First-principles data

polar orthorhombic (Pca21) Hf0.5Zr0.5O2 with B on 6.25% of the cation sites and compensating vacancies on 1.56% of the O sites, stress-free, one quasi-random Hf15Zr15B2O63 cell | HSE06 (remark: not checked against measurements) | average high-frequency dielectric constant ε∞ 4.39
(323)-twinned interface between two C11b WSi₂ crystals | RPBE (remark: not checked against measurements) | work of separation into two free surfaces 3.05 J m⁻²
the gas-phase abstraction ScCl3 + SiCl3 → ScCl2 + SiCl4 | PBE0-D3(BJ) on a saddle from the learned potential OrbMol-v2 (remark: not checked against measurements; DFT didn't confirm this saddle) | doublet transition-state energy without ZPE, relative to the free reactants -34.5 kJ mol⁻¹
fluorinated (110) surface of rutile SnO₂, with initial terminal and bridging F coverages of 4.7 and 4.7 nm⁻², respectively, after substituting 2 F for each of 0.8 O per nm², reaction O(surface) + F2(g) → 2 F(surface) + 1/2 O2(g), 1.29 nm² surface cell | rev-vdW-DF2//r2SCAN+rVV10 (remark: not checked against measurements; a rebuilt layer, which a real surface needn't reach; sensitive to the slab's thickness) | average ΔE of reaction over the coverage range from zero to the present coverage -2.90 eV
O* on Al/Sc-terminated Al₃Sc(111) | rev-vdW-DF2 (remark: this method missed its lab check) | formation energy (reference species: H₂O(g), H₂(g)) -2.20 eV
*Ir(CH₂CHCH₂)₂ + *H → *Ir(CH₂CHCH₂) + *CH₃CHCH₂ on Ir(211) | harmonic transition-state theory on optB88-vdW//rev-vdW-DF2 (remark: the same calculation in rev-vdW-DF2 missed its lab check on barriers) | log10 k_fwd (s⁻¹ per site, unit coverages) at 200 °C 0.1 | log10 k_fwd (s⁻¹ per site, unit coverages) at 300 °C 2.3 | log10 k_fwd (s⁻¹ per site, unit coverages) at 400 °C 3.9 | log10 of the site-normalized backward rate constant in s⁻¹ at unit coverages, 300 °C 3.0
β-Si3N4 in P63/m, Ge on Si's site next to a vacancy of N, on the N site with 3 Si neighbours at a mean 1.73 Å, net spin 1 μB at charge 0 and 0 μB at charge -1, in a metastable form at charge -1 | DD-r2SCAN (remark: such values missed their lab check) | photoluminescence linewidth at 0 K for recombination of a conduction-band electron with the defect in charge state 0 0.57 eV | full width at half maximum of the emission band at 0 K for hole capture at charge -1 0.56 eV
cleavage of the Fe(CO)₄–H bond in gas-phase FeH(CO)₄ | PBE0-D3(BJ)//ωB97X-D3(BJ) (remark: not checked against measurements; a ground state's spin is unsure) | dissociation energy at 0 K 2.46 eV
fluorinated monoclinic ZrO2(001), with 7.5 bridging F per nm², etch step *ZrF2 + HF(g) → *ZrF2-F + H (on 1 O) (HF splitting its H-F bond), 1.07 nm² surface cell | r2SCAN+rVV10 | zero-point energy correction to the reaction energy, from separated reactants to product 0.10 eV
α-cristobalite SiO2(101) with 4.9 Si-H per nm², band of the Si-H stretch of SiH bonded to three O (8 modes per cell), cell area 1.6 nm² | PBEsol (remark: not checked against measurements) | infrared intensity I⊥ (per cell, field perpendicular to the surface plane) 230 km/mol
Al (aluminum), In_{Al}-V_{Al} associate, at the global minimum of its migration energy profile | RPBE (remark: the same calculation in PBEsol missed its lab check) | minimum principal component of the elastic dipole tensor (positive = expansive) 1.2 eV | median of the three elastic dipole tensor eigenvalues (positive when the crystal tends to expand) 3.2 eV | largest principal value of the elastic dipole tensor (positive for lattice expansion) 3.4 eV
the aqueous cleavage of the Hf-O bond of HfF3-OSi(OH)3 (a cluster model of a silicate of Hf) by HF2⁻, 3 further explicit waters, etchant at 1 mol/L, a path on which the metal first binds the new group | ωB97M-V/SMD//B3LYP-D4 (remark: this method missed its lab check; the change with temperature is unreliable; the metal has fewer neighbors than in many solids, so may react far more easily than its film; the metal may hold too few waters; ωB97M-V's barriers on metals are below measured ones; forms with a further bridge, which can be much lower, were left out) | Δ‡G at 80 °C (greatest increase from the reactants or any preceding local minimum) 40.1 kJ mol⁻¹ | log10 of the reaction rate per bond in 1/s from the Eyring equation at 80 °C with 1 M etchant 6.9